DFT results

Compound; Space group; Theory; Result
calcium silver germanide CaAg2Ge; P4/nmm, no. 129; r²SCAN; "number of electrons in occupied 4d states per Ag atom 9.8; occupied Ag 4d band centre relative to EF -4.49 eV; number of electrons in occupied 4s states per Ge atom 1.7; occupied Ge 4s band centre relative to EF -7.91 eV; number of electrons in occupied 4p states per Ge atom 3.9; occupied Ge 4p band centre relative to EF -1.62 eV"
barium copper selenide BaCu2Se3; P21/m, no. 11; r²SCAN; "number of electrons in occupied 5p states per Ba atom 6.0; occupied Ba 5p band centre relative to EF -13.14 eV; number of electrons in occupied 3d states per Cu atom 9.6; occupied Cu 3d band centre relative to EF -2.65 eV; number of electrons in occupied 4p states per Se atom 4.9; occupied Se 4p band centre relative to EF -2.87 eV"
Sc3Ni4Ge4; Immm; r²SCAN; "number of electrons in occupied 4p states per Ge atom 3.3; occupied Ge 4p band centre relative to EF -3.35 eV"
AgInSn3 intermetallic; C2/m, no. 12; r²SCAN; "number of electrons in occupied 5s states per Sn atom 1.6; occupied Sn 5s band centre relative to EF -6.71 eV; number of electrons in occupied 5p states per Sn atom 2.4; occupied Sn 5p band centre relative to EF -3.22 eV"
scandium nickel germanide Sc6Ni5Ge; Cmmm, no. 65; r²SCAN; "number of electrons in occupied 3d states per Sc atom 1.9; occupied Sc 3d band centre relative to EF -2.16 eV; number of electrons in occupied 3d states per Ni atom 8.9; occupied Ni 3d band centre relative to EF -1.99 eV; number of electrons in occupied 4s states per Ge atom 1.4; occupied Ge 4s band centre relative to EF -9.08 eV"
monoclinic double perovskite NiSr2TeO6; -; r2SCAN+U; "number of electrons in occupied 3d states per Ni atom 8.2; Ni 3d-band center vs. VBM (occupied states) -2.56 eV; number of electrons in occupied 5s states per Te atom 0.7; Te 5s-band center vs. VBM (occupied states) -9.28 eV; number of electrons in occupied 5p states per Te atom 1.2; Te 5p-band center vs. VBM (occupied states) -5.35 eV"
sodium tungsten fluoride Na3WF7; Cm, no. 8; r2SCAN+U; "number of electrons in occupied 5d states per W atom 3.3; W 5d-band center vs. VBM (occupied states) -3.81 eV; number of electrons in occupied 2p states per F atom 5.7; F 2p-band center vs. VBM (occupied states) -4.62 eV"
palladium tin bismuth arsenide Pd7SnBi2As2; I4/mmm, no. 139; r²SCAN; "number of electrons in occupied 4d states per Pd atom 9.3; occupied Pd 4d band centre relative to EF -3.41 eV; number of electrons in occupied 5s states per Sn atom 1.4; occupied Sn 5s band centre relative to EF -7.93 eV; number of electrons in occupied 5p states per Sn atom 2.5; occupied Sn 5p band centre relative to EF -4.37 eV"
La2Pd3Zn4In; P-4m2; r²SCAN; "number of electrons in occupied 5d states per La atom 2.3; occupied La 5d band centre relative to EF -2.30 eV; number of electrons in occupied 4f states per La atom 0.2; occupied La 4f band centre relative to EF -1.73 eV; number of electrons in occupied 4d states per Pd atom 9.4; occupied Pd 4d band centre relative to EF -3.22 eV"
LaRhCu2 intermetallic; Pmmn, no. 59; r²SCAN; "number of electrons in occupied 5d states per La atom 2.3; occupied La 5d band centre relative to EF -2.51 eV; number of electrons in occupied 4f states per La atom 0.2; occupied La 4f band centre relative to EF -2.01 eV; number of electrons in occupied 4d states per Rh atom 8.5; occupied Rh 4d band centre relative to EF -2.49 eV"
Mg3Ir2Ga9 intermetallic; Immm, no. 71; r²SCAN; "number of electrons in occupied 5d states per Ir atom 8.2; occupied Ir 5d band centre relative to EF -3.09 eV; number of electrons in occupied 4s states per Ga atom 1.1; occupied Ga 4s band centre relative to EF -7.04 eV; number of electrons in occupied 4p states per Ga atom 2.4; occupied Ga 4p band centre relative to EF -4.07 eV"
LaIn2; Imma; r²SCAN; "number of electrons in occupied 5p states per In atom 2.0; occupied In 5p band centre relative to EF -2.45 eV"
WBr3Cl; P-1, no. 2; r2SCAN+U+rVV10; "number of electrons in occupied 5d states per W atom 4.3; W 5d-band center vs. VBM (occupied states) -3.72 eV; number of electrons in occupied 4p states per Br atom 5.3; Br 4p-band center vs. VBM (occupied states) -2.48 eV; number of electrons in occupied 3p states per Cl atom 5.3; Cl 3p-band center vs. VBM (occupied states) -4.09 eV"
rhodium palladium copper antimonide RhPdCuSb; F-43m, no. 216; r²SCAN; "number of electrons in occupied 4d states per Rh atom 8.6; occupied Rh 4d band centre relative to EF -2.61 eV; number of electrons in occupied 4d states per Pd atom 9.4; occupied Pd 4d band centre relative to EF -3.70 eV; number of electrons in occupied 3d states per Cu atom 9.8; occupied Cu 3d band centre relative to EF -2.74 eV"
C3H5CdNO2S; P212121; r2SCAN+rVV10; "number of electrons in occupied 2p states per N atom 4.0; N 2p-band center vs. VBM (occupied states) -5.45 eV; number of electrons in occupied 1s states per H atom 0.6; H 1s-band center vs. VBM (occupied states) -6.10 eV; number of electrons in occupied 4d states per Cd atom 10; Cd 4d-band center vs. VBM (occupied states) -7.10 eV"
barium yttrium copper fluoride Ba2YCu2F11; P32, no. 145; r2SCAN+U; "number of electrons in occupied 5p states per Ba atom 5.9; Ba 5p-band center vs. VBM (occupied states) -8.92 eV; number of electrons in occupied 4d states per Y atom 1.0; Y 4d-band center vs. VBM (occupied states) -2.70 eV; number of electrons in occupied 3d states per Cu atom 9.1; Cu 3d-band center vs. VBM (occupied states) -2.39 eV"
YScIr4 intermetallic; F-43m, no. 216; r²SCAN; "number of electrons in occupied 4d states per Y atom 2.2; occupied Y 4d band centre relative to EF -3.04 eV; number of electrons in occupied 3d states per Sc atom 1.8; occupied Sc 3d band centre relative to EF -2.52 eV; number of electrons in occupied 5d states per Ir atom 8.0; occupied Ir 5d band centre relative to EF -3.17 eV"
Y2PdPt3Ga4; P-4m2; r²SCAN; "number of electrons in occupied 4s states per Ga atom 1.1; occupied Ga 4s band centre relative to EF -7.04 eV; number of electrons in occupied 4p states per Ga atom 2.3; occupied Ga 4p band centre relative to EF -3.45 eV"
Sr2Ni5Cu5 intermetallic; Pmmm, no. 47; r²SCAN; "number of electrons in occupied 3d states per Ni atom 9.0; occupied Ni 3d band centre relative to EF -1.38 eV; number of electrons in occupied 3d states per Cu atom 9.8; occupied Cu 3d band centre relative to EF -2.96 eV"
rubidium europium fluoride RbEu2F8; C2/m, no. 12; r²SCAN; "number of electrons in occupied 2p states per F atom 5.5; occupied F 2p band centre relative to EF -1.71 eV"
thallium copper protactinium selenide TlCuPaSe4; P21/m, no. 11; r2SCAN+rVV10; "number of electrons in occupied 5f states per Pa atom 1.7; occupied Pa 5f band centre relative to EF -1.80 eV; number of electrons in occupied 4p states per Se atom 4.3; occupied Se 4p band centre relative to EF -3.17 eV"
calcium ruthenium telluride Ca6RuTe2; P-62m, no. 189; r2SCAN+rVV10; "number of electrons in occupied 4d states per Ru atom 8.3; occupied Ru 4d band centre relative to EF -1.20 eV; number of electrons in occupied 5s states per Te atom 1.9; occupied Te 5s band centre relative to EF -12.43 eV; number of electrons in occupied 5p states per Te atom 5.3; occupied Te 5p band centre relative to EF -4.13 eV"
Pd2Pt6Cu; P-6m2; r²SCAN; "number of electrons in occupied 4d states per Pd atom 9.3; occupied Pd 4d band centre relative to EF -2.62 eV; number of electrons in occupied 5d states per Pt atom 8.9; occupied Pt 5d band centre relative to EF -3.28 eV; number of electrons in occupied 3d states per Cu atom 9.8; occupied Cu 3d band centre relative to EF -2.19 eV"
Fe7(P6TeO24)(PO4)6; P1; r2SCAN+U; "number of electrons in occupied 5p states per Te atom 1.3; Te 5p-band center vs. VBM (occupied states) -8.20 eV; number of electrons in occupied 2p states per O atom 4.9; O 2p-band center vs. VBM (occupied states) -2.91 eV"
AgCsTeS3; P21/c, no. 14; r2SCAN+rVV10; "number of electrons in occupied 5p states per Cs atom 6.0; Cs 5p-band center vs. VBM (occupied states) -7.72 eV; number of electrons in occupied 4d states per Ag atom 9.8; Ag 4d-band center vs. VBM (occupied states) -2.79 eV; number of electrons in occupied 5s states per Te atom 1.8; Te 5s-band center vs. VBM (occupied states) -11.69 eV"
lanthanum iridium indium antimonide La2Ir4InSb3; P-4m2, no. 115; r²SCAN; "number of electrons in occupied 5p states per Sb atom 3.3; occupied Sb 5p band centre relative to EF -4.46 eV"
lanthanum zinc tin oxide La2ZnSnO6; R-3, no. 148; r²SCAN; "number of electrons in occupied 5d states per La atom 1.2; La 5d-band center vs. VBM (occupied states) -2.56 eV; number of electrons in occupied 4f states per La atom 0.2; La 4f-band center vs. VBM (occupied states) -1.79 eV; number of electrons in occupied 3d states per Zn atom 9.9; Zn 3d-band center vs. VBM (occupied states) -4.13 eV"
Sr3Pd8Cu; R3m; r²SCAN; "number of electrons in occupied 4d states per Pd atom 9.5; occupied Pd 4d band centre relative to EF -2.53 eV; number of electrons in occupied 3d states per Cu atom 9.9; occupied Cu 3d band centre relative to EF -1.98 eV"
Ba6Cu2In intermetallic; Immm, no. 71; r²SCAN; "number of electrons in occupied 5p states per Ba atom 6.0; occupied Ba 5p band centre relative to EF -14.43 eV; number of electrons in occupied 3d states per Cu atom 9.9; occupied Cu 3d band centre relative to EF -2.80 eV; number of electrons in occupied 5s states per In atom 1.7; occupied In 5s band centre relative to EF -4.89 eV"
CaLaRh4 intermetallic; F-43m, no. 216; r²SCAN; "number of electrons in occupied 5d states per La atom 2.3; occupied La 5d band centre relative to EF -2.38 eV; number of electrons in occupied 4f states per La atom 0.2; occupied La 4f band centre relative to EF -1.63 eV; number of electrons in occupied 4d states per Rh atom 8.3; occupied Rh 4d band centre relative to EF -2.17 eV"
Ca3EuPt2Si6; P6/mmm; r²SCAN; "number of electrons in occupied 3p states per Si atom 3.1; occupied Si 3p band centre relative to EF -3.09 eV"
AlRbP2O7; P-1, no. 2; r²SCAN; "number of electrons in occupied 4p states per Rb atom 6.0; Rb 4p-band center vs. VBM (occupied states) -8.50 eV; number of electrons in occupied 3p states per Al atom 0.8; Al 3p-band center vs. VBM (occupied states) -5.66 eV; number of electrons in occupied 3p states per P atom 1.1; P 3p-band center vs. VBM (occupied states) -5.47 eV"